| Compound | Case | Method | Remark | 0 K bond dissociation energy [eV] |
|---|---|---|---|---|
| the gas-phase dissociation ZnCl(Me-amd) → ZnCl + Me-amd | Me-amd: N,N'-dimethylacetamidinato | r²SCAN-D4//ωB97X-D3(BJ) | not checked against measurements | 3.51 |
| gas-phase dissociation GaH3(NHMe2) → GaH3 + HNMe2 | - | ωB97M-V//ωB97X-D3(BJ) | not checked against measurements | 1.03 |
| unimolecular decomposition of GeH₂F₂(g) to GeHF₂(g) and H(g) | - | PBE0-D3(BJ)//ωB97X-D3(BJ) | not checked against measurements | 3.39 |
| gas-phase dissociation GeH2Et → GeHEt + H | - | CCSD(T)//ωB97X-D3(BJ) | not checked against measurements | 2.39 |
| gas-phase dissociation MoMeF → MoMe + F | - | r²SCAN-D4//ωB97X-D3(BJ) | not checked against measurements | 5.19 |
| the gas-phase dissociation Sn(NH2)3 → Sn(NH2)2 + NH2 | - | PBE0-D3(BJ)//ωB97X-D3(BJ) | not checked against measurements | 1.26 |
| gas-phase dissociation InHEt2 → InHEt + C2H5 | - | B2GP-PLYP-D3(BJ)//ωB97X-D3(BJ) | not checked against measurements | 2.41 |
| gas-phase dissociation Ru(EtCp)(CO)2 → Ru(EtCp)(CO) + CO | - | r²SCAN-D4//ωB97X-D3(BJ) | not checked against measurements | 2.58 |
| loss of CO from GaCl₃(CO) to give GaCl₃ in the gas phase | - | ωB97M-V//ωB97X-D3(BJ) | not checked against measurements | 0.29 |
| unimolecular decomposition of SnCl₃Br(g) to SnCl₃(g) and Br(g) | - | PBE0-D3(BJ)//ωB97X-D3(BJ) | not checked against measurements | 2.98 |
| gas-phase dissociation SbCl2(NHMe) → SbCl(NHMe) + Cl | - | B2GP-PLYP-D3(BJ)//ωB97X-D3(BJ) | not checked against measurements | 3.47 |
| unimolecular decomposition of WO(NH₂)₂(g) to W(NH₂)₂(g) and O(g) | - | CCSD(T)//ωB97X-D3(BJ) | not checked against measurements; some of this molecule's thresholds have a large triples correction; a ground state's spin is unsure | 8.10 |
| unimolecular decomposition of SiClBr₂(g) to SiBr₂(g) and Cl(g) | - | B2GP-PLYP-D3(BJ)//ωB97X-D3(BJ) | not checked against measurements | 2.86 |
| loss of NH₂ from AlH₂(NH₂) to give AlH₂ in the gas phase | - | r²SCAN-D4//ωB97X-D3(BJ) | not checked against measurements | 4.41 |
| unimolecular decomposition of BaI₂(g) to BaI(g) and I(g) | - | PBE0-D3(BJ)//ωB97X-D3(BJ) | not checked against measurements | 3.76 |
| the gas-phase dissociation GeCl2(PMe3) → GeCl2 + PMe3 | - | r²SCAN-D4//ωB97X-D3(BJ) | not checked against measurements | 1.22 |
| the gas-phase dissociation SbCl2(NHMe) → SbCl2 + NHMe | - | CCSD(T)//ωB97X-D3(BJ) | not checked against measurements | 2.70 |
| gas-phase dissociation acac → CH3CCHC(O)CH3 + O | parent molecule: the neutral radical of the acetylacetonato ligand | r²SCAN-D4//ωB97X-D3(BJ) | not checked against measurements | 5.47 |
| loss of CO from FeI₂(CO)₃ to give FeI₂(CO)₂ in the gas phase | - | ωB97M-V//ωB97X-D3(BJ) | not checked against measurements; a ground state's spin is unsure | 0.18 |
| unimolecular decomposition of FeCl₂(CO)(g) to FeCl(CO)(g) and Cl(g) | - | B2GP-PLYP-D3(BJ)//ωB97X-D3(BJ) | not checked against measurements; spin-contaminated | 3.81 |
| gas-phase dissociation HfCpCl → HfCp + Cl | - | r²SCAN-D4//ωB97X-D3(BJ) | not checked against measurements; a ground state's spin is unsure | 5.58 |
| gas-phase dissociation In(MeCp)Me2 → In(MeCp)Me + CH3 | - | B2GP-PLYP-D3(BJ)//ωB97X-D3(BJ) | not checked against measurements | 2.43 |
| gas-phase dissociation SiF2(OEt) → SiF2 + OEt | - | CCSD(T)//ωB97X-D3(BJ) | not checked against measurements; a structure keeps a stray imaginary mode | 2.88 |
| the gas-phase dissociation MoEtCl3 → MoEtCl2 + Cl | - | r²SCAN-D4//ωB97X-D3(BJ) | not checked against measurements | 3.96 |